{"formula": "MnCoPtNi", "sg": "Pmm2", "case": "(100) biaxial strain, ε = -0.5%", "xc": "DFT-LDA", "net moment [μB/atom]": 1.4}